DFT results

formula & space group & theory & remark & Pugh ratio (K/G) & longitudinal speed of sound [km/s] & transverse sound velocity [km/s] & average acoustic velocity [km/s] & Debye temperature (Θ_D) [K] & κ_min [W/m-K] \\
\hline
Mn2NbSe6 & C2/m & r²SCAN+rVV10 & metallic, and in good metals electrons carry most of the heat & 1.67 & 3.31 & 1.91 & 2.12 & 226 & 0.51 \\